DFT (r2SCAN) run on Ga-Zn-O in the amorphous phase (Ga:Zn at. ratio 1:1), Zn atom (bonded to 5 O; 3.00 Å from the defect) at interstitial H (charge -1; as H on metal; nearest metals Ga at 1.6 Å, Ga at 2.5 Å, Zn at 2.7 Å, Ga at 2.8 Å and Zn at 3.0 Å) (remark: not checked against measurements; a learned potential made the glass; usually not the lowest form at this charge; includes a lasting rearrangement of the glass; without the cell's charged background, about 0.2 eV higher per unit of positive charge; with the core hole its sign may differ) finished: initial-state chemical shift of the Zn 1s binding energy from its mean in the defect-free film = -0.16 eV, initial-state Zn 1s core-level shift (CLS) from the same atom's binding energy in the pristine structure = 0.06 eV
PBEsol on HSE06 geometries run on o-hafnium oxide (No. 29), Sc replacing Hf complexed with Mg replacing Hf, charge 0, spin 1/2, about C1 symmetry, nucleus: Hf with 7 O at 2.03 to 2.26 Å, 4.61 Å from the atom with the most spin (remark: a lower, rearranged state exists; the electron may be partly the host's own; the isotropic part lacks core polarization) finished: Hf-177 isotropic HFCC = 2.80 MHz, ¹⁷⁷Hf anisotropic hyperfine parameter b (A∥ = a + 2b) = 1.70 MHz
r2SCAN molecular dynamics run on reconstructed clean β-Si3N4(0001), one impact of a neutral 25 eV Br atom, normal incidence, impact line 1.78 Å from a N atom 0.8 Å below the top and 0.46 Å from a Si atom 1.9 Å below the top, slab at 0 K (remark: one trajectory, not a mean) finished: E_kin of the remaining atoms at the final time step (609 fs) = 1.33 eV, final ΔE_pot (t = 609 fs) = 2.18 eV, accumulated damping loss E_damp to the surrounding solid at the last time step (t = 609 fs) = 21.73 eV
hybrid DFT (HSE06) run on boron nitride (BN) (No. 216), C replacing N complexed with Be replacing B, charge -1, spin 1/2, about C3v symmetry, nucleus: N with 4 B at 1.55 to 1.59 Å, 2.45 Å from the atom with the most spin, mean of 3 alike finished: a_iso(¹⁴N) = 11.3 MHz, ¹⁴N anisotropic hyperfine constant b (A∥ = a + 2b) = 2.77 MHz, C_Q(¹⁴N) = 0.08 MHz, Voronoi atomic spin population ρ = 0.045 electrons, s contribution to the site's PAW-sphere spin magnetisation = 0.004 electrons, PAW-sphere p spin population of the atom = 0.033 electrons
DFT (r2SCAN) run on hafnium (Hf) (No. 194), Ni replacing Hf at the I_2 fault, (0001) plane, (remark: this method missed its lab check; the reference site may not be converged; a lower structure may be missing) finished: Δγ per 1% of sites (dilute random solution estimate) = -12.3 mJ/m²
harmonic transition-state theory on r2SCAN+rVV10//rev-vdW-DF2 run on the reaction CH3OH* → CH3O* + H* on Rh(211) precovered with 1.7 acac per nm², 1.78 nm² cell, acac: acetylacetonate (remark: the same calculation in rev-vdW-DF2 missed its lab check on clean surfaces' barriers; the barrier may be too high, as the path starts above the reactants' lowest state; any barrier to entering the layer is left out; the slab's lower magnetic state isn't used) finished: log₁₀ of the reaction probability per gas-surface collision at 300 °C, without blocking by the layer = 0.0
DD-PBE0 on HSE06 geometries run on 2H-aluminum nitride, C replacing N complexed with C replacing N, charge -1, spin 1/2, about Cs symmetry, nucleus: Al with 2 N at 1.89 Å and 2 C at 1.94 to 1.97 Å, 1.97 Å from the atom with the most spin finished: ²⁷Al quadrupolar coupling constant = -4.29 MHz, Voronoi atomic spin population ρ = 0.037 electrons
PBE0-D3(BJ)//ωB97X-D3(BJ) run on protolytic elimination of HCl from MoCl3I + HI to form MoCl2I2 in the gas phase (remark: the same calculation in ωB97M-V missed its lab check on transition metals' reaction enthalpies) finished: 298 K reaction enthalpy = -10.4 kJ mol⁻¹